When splitting of chemisorbed SiHF into adsorbed SiH and a fluorine adatom on Si-terminated CoSi2(111) is calculated with harmonic transition-state theory on RPBE//rev-vdW-DF2, the log10 of the forward rate constant in s⁻¹ (200 °C) is 1.7, the log10 of the forward rate constant in s⁻¹ (300 °C) is 3.6, the log10 of the forward rate constant in s⁻¹ (400 °C) is 4.9 and the log10 of the backward rate constant in s⁻¹ (300 °C, per site at unit coverages) is 4.6.
We ran harmonic transition-state theory on RPBE//rev-vdW-DF2 on the reaction Ru(acac)3* → Ru(CH3C(O)CC(CH3)O)(acac)2* + H* on Ru/Si-terminated CsCl-type RuSi(110) (acac: acetylacetonate) (remark: the barrier may be too low, as DFT didn't follow the whole path; the reactant is unbound in this method, so this means little) and found that its log10 of the forward rate constant in s⁻¹ (200 °C) is 5.8, its log10 of the forward rate constant in s⁻¹ (300 °C) is 7.3 and its log10 of the forward rate constant in s⁻¹ (400 °C) is 8.3.
When the ligand-dissociation step Ir(CH3NC(CH3)NCH2)* ⟶ Ir* + CH3NC(CH3)NCH2* at the Ir(111) surface is calculated with harmonic transition-state theory on optB88-vdW//rev-vdW-DF2 (remark: the same calculation in rev-vdW-DF2 missed its lab check on barriers), the log10 of the forward rate constant in s⁻¹ (200 °C) is 2.9, the log10 of the forward rate constant in s⁻¹ (300 °C) is 4.4, the log10 of the forward rate constant in s⁻¹ (400 °C) is 5.5 and the log10 of the backward rate constant in s⁻¹ (300 °C, per site at unit coverages) is 5.7.
We ran harmonic transition-state theory on rev-vdW-DF2 on the reaction CH3CHO* → CH3CO* + H* on Ni-terminated δ-Ni2Si(100) (axes b < a < c) (remark: this method missed its lab check on barriers) and found that its log10 of the forward rate constant in s⁻¹ (200 °C) is 11.8, its log10 of the forward rate constant in s⁻¹ (300 °C) is 11.9, its log10 of the forward rate constant in s⁻¹ (400 °C) is 11.9, its log10 of the backward rate constant in s⁻¹ (300 °C, per site at unit coverages) is 9.3 and its log10 of the reaction probability per collision from the gas (300 °C) is 0.0.
When Si2H6(ads) → SiH3SiH2(ads) + H(ads) on MoSi2(112) (tetragonal, Si termination, O precoverage 7.3 nm⁻²) (A = 1.24 nm²) is calculated with harmonic transition-state theory on RPBE//rev-vdW-DF2 (remark: the surface itself rearranges; the layer rearranges into a lower form than its reference; the layer has a lower arrangement that the search missed; counts from the reactant's rearranged layer; may include a further rebuilding of the surface; a lower path may have been missed; the reactant is unbound in this method, so this means little), the log10 of the forward rate constant in s⁻¹ (200 °C) is 7.7, the log10 of the forward rate constant in s⁻¹ (300 °C) is 8.5 and the log10 of the forward rate constant in s⁻¹ (400 °C) is 9.1.
When the reaction Nb(CH2)* → Nb* + CH2* on Si-terminated NbSi2(10-12) is calculated with harmonic transition-state theory on RPBE//rev-vdW-DF2, the log10 of the forward rate constant in s⁻¹ (200 °C) is 4.5, the log10 of the forward rate constant in s⁻¹ (300 °C) is 6.0 and the log10 of the forward rate constant in s⁻¹ (400 °C) is 7.0.
We ran harmonic transition-state theory on r²SCAN+rVV10//rev-vdW-DF2 on the bond scission of adsorbed CH2CHCHCH2O that gives CH2CHCHCH2* and O* on rhodium (211) (remark: the same calculation in rev-vdW-DF2 missed its lab check on barriers; the slab's lower magnetic state isn't used) and found that its log10 of the forward rate constant in s⁻¹ (200 °C) is 4.7, its log10 of the forward rate constant in s⁻¹ (300 °C) is 6.3, its log10 of the forward rate constant in s⁻¹ (400 °C) is 7.4 and its log10 of the backward rate constant in s⁻¹ (300 °C, per site at unit coverages) is -2.1.
We ran harmonic transition-state theory on r²SCAN+rVV10//rev-vdW-DF2 on the surface reaction SiFN(CH3)2_ads → N(CH3)2_ads + SiF_ads at the Co/Si-terminated (100) surface of CoSi (remark: the same calculation in rev-vdW-DF2 missed its lab check on barriers; the slab's lower magnetic state isn't used) and found that its log10 of the forward rate constant in s⁻¹ (200 °C) is 1.7, its log10 of the forward rate constant in s⁻¹ (300 °C) is 3.8, its log10 of the forward rate constant in s⁻¹ (400 °C) is 5.2 and its log10 of the backward rate constant in s⁻¹ (300 °C, per site at unit coverages) is 6.7.
We ran harmonic transition-state theory on optB88-vdW//rev-vdW-DF2 on the surface dissociation step CH3CH2CH2CH2* + * → CH3CH2CH2CH* + H* on Al/Sc-terminated Al3Sc(111) (remark: the same calculation in rev-vdW-DF2 missed its lab check on barriers) and found that its log10 of the forward rate constant in s⁻¹ (200 °C) is 4.5, its log10 of the forward rate constant in s⁻¹ (300 °C) is 6.0, its log10 of the forward rate constant in s⁻¹ (400 °C) is 7.1 and its log10 of the backward rate constant in s⁻¹ (300 °C, per site at unit coverages) is 2.0.
We ran harmonic transition-state theory on optB88-vdW//rev-vdW-DF2 on the reaction CH4* → CH3* + H* on Al/Ir-terminated IrAl(110) (remark: the same calculation in rev-vdW-DF2 missed its lab check on barriers) and found that its log10 of the forward rate constant in s⁻¹ (200 °C) is 3.5, its log10 of the forward rate constant in s⁻¹ (300 °C) is 4.7, its log10 of the forward rate constant in s⁻¹ (400 °C) is 5.6, its log10 of the backward rate constant in s⁻¹ (300 °C, per site at unit coverages) is 5.5 and its log10 of the reaction probability per collision from the gas (300 °C) is -6.6.
We ran harmonic transition-state theory on RPBE//rev-vdW-DF2 on the reaction H2O* + Cl* → HCl* + OH* on Si-terminated NiSi2(111) (remark: a lower minimum lies just before the saddle) and found that its log10 of the forward rate constant in s⁻¹ (200 °C, per site at unit coverages) is 10.6, its log10 of the forward rate constant in s⁻¹ (300 °C, per site at unit coverages) is 10.8 and its log10 of the forward rate constant in s⁻¹ (400 °C, per site at unit coverages) is 10.9.
We ran harmonic transition-state theory on RPBE//rev-vdW-DF2 on the reaction MoCpN(CO)2* → MoN(CO)2* + (Cp)* on Mo(110) (remark: only an estimate, as no saddle converged) and found that its log10 of the forward rate constant in s⁻¹ (200 °C) is -13.2, its log10 of the forward rate constant in s⁻¹ (300 °C) is -8.5, its log10 of the forward rate constant in s⁻¹ (400 °C) is -5.3 and its log10 of the backward rate constant in s⁻¹ (300 °C, per site at unit coverages) is -1.8.
When OH* → H* + O* on I-precovered Ru(0001) (5.9 I/nm²) (A = 1.02 nm²) is calculated with harmonic transition-state theory on optB88-vdW//rev-vdW-DF2 (remark: the same calculation in rev-vdW-DF2 missed its lab check on clean surfaces' barriers), the log10 of the forward rate constant in s⁻¹ (200 °C) is -0.1, the log10 of the forward rate constant in s⁻¹ (300 °C) is 2.1, the log10 of the forward rate constant in s⁻¹ (400 °C) is 3.6 and the log10 of the backward rate constant in s⁻¹ (300 °C, per site at unit coverages) is 1.1.
We ran harmonic transition-state theory on RPBE//rev-vdW-DF2 on the reaction Ta(cyclo[CCHCHCHCH])(Cp)* → Ta(Cp)* + cyclo[CCHCHCHCH]* on Si-terminated TaSi2(10-12) and found that its log10 of the forward rate constant in s⁻¹ (200 °C) is 5.5, its log10 of the forward rate constant in s⁻¹ (300 °C) is 6.9, its log10 of the forward rate constant in s⁻¹ (400 °C) is 7.9 and its log10 of the backward rate constant in s⁻¹ (300 °C, per site at unit coverages) is 0.8.
When the surface dissociation step CH3CHCH2N(CH3)CH3* + * → CH3N(CH3)CH2CHCH2* + H* on Ni/Si-terminated NiSi(111) is calculated with harmonic transition-state theory on rev-vdW-DF2 (remark: this method missed its lab check on barriers), the log10 of the forward rate constant in s⁻¹ (200 °C) is -3.2, the log10 of the forward rate constant in s⁻¹ (300 °C) is -0.3, the log10 of the forward rate constant in s⁻¹ (400 °C) is 1.7 and the log10 of the backward rate constant in s⁻¹ (300 °C, per site at unit coverages) is -1.5.
We ran harmonic transition-state theory on r²SCAN+rVV10//rev-vdW-DF2 on the surface dissociation step Hf(CH3)2* + * → Hf(CH2)(CH3)* + H* on Hf/N-terminated HfN(100) (remark: the same calculation in rev-vdW-DF2 missed its lab check on barriers; the program warned about an electronic state; the barrier may be too low, as DFT didn't follow the whole path) and found that its log10 of the forward rate constant in s⁻¹ (200 °C) is 6.5, its log10 of the forward rate constant in s⁻¹ (300 °C) is 7.6, its log10 of the forward rate constant in s⁻¹ (400 °C) is 8.4 and its log10 of the backward rate constant in s⁻¹ (300 °C, per site at unit coverages) is 5.0.